Calculations on LuY3O6 (C2) with r2SCAN meta-GGA yield a mh at 4° to [001] of 4.2 m_0, an effective hole mass parallel to b of 4.5 m_0 and a hole effective mass at 4° from the normal to the bc plane of 11 m_0.

With r2SCAN meta-GGA, we obtain for Rh6Y5Ca (Immm, No. 71) a bare conduction-electron plasma energy Ep of 4.94 eV, a minimum principal-axis bare plasma energy ħω_p,min of 4.76 eV, a first (lowest) plasmon energy of 10.50 eV, a Q_LSP (−ε′/ε″) at 633 nm of 0.58, a solar-weighted absorptance of an optically thick sample of 39 % and a daylight transmission at 10 nm thickness of 46 %.

Calculations on AgNi2La4 (Cmcm, No. 63) with r2SCAN meta-GGA yield an imaginary part of the interband dielectric function at 3 eV of 12 and an imaginary part of the interband dielectric function at 5 eV of 4.4.

With r2SCAN meta-GGA, we obtain for Rh5FeCr6 (Immm, No. 71) a Cr 3d orbital occupancy per atom of 4.9, a mean energy of the filled chromium 3d states measured from the Fermi level of -1.96 eV, a Fe 3d orbital occupancy per atom of 6.5, a mean energy of the filled iron 3d states measured from the Fermi level of -3.39 eV, a Rh 4d orbital occupancy per atom of 8.3 and a mean energy of the filled rhodium 4d states measured from the Fermi level of -2.85 eV.